Calculated properties

At the rev-vdW-DF2 level, HBr(ads) → Br(ads) + H(ads) on Mo(110) with 6.2 Br atoms per nm² preadsorbed (supercell area of 1.12 nm²) (remark: this method missed its lab check on clean surfaces' barriers; the saddle is mainly another motion than the bond's breaking) shows an activation barrier from the adsorbed reactant of 0.06 eV and a reverse activation barrier from the separately adsorbed products of 2.28 eV.
According to DFT (PBEsol), Pca2₁ ZrO2 with 3.12% Nb on cation sites and 1.56% N on anion sites (unstressed, one Zr31NbO63N SQS, uniform polarization inversion, SA-type oxygen displacement across the cation planes, Pbcm structure on the path) (remark: the same calculation in r2SCAN+rVV10 missed its lab check; real films switch at far lower fields) has an intrinsic coercive field from the path's steepest slope (forward) of 14.5 MV/cm and an intrinsic coercive field from the path's steepest slope (backward) of 14.1 MV/cm.